Simulation summary

Formula, Space group, Method, Reflectance (450 nm) [%], Reflectance (550 nm) [%], Reflectance (633 nm) [%], Reflectance (650 nm) [%]
Al4AuSr, No. 63, DFT-r2SCAN, 63, 61, 61, 61
Mn2Y3N6, No. 139, DFT-r2SCAN, 39, 36, 29, 29
CuSrGe2, No. 63, DFT-r2SCAN, 42, 44, 47, 48
Ba3Pt2Bi4, C2/m, r2SCAN+rVV10, 44, 45, 46, 46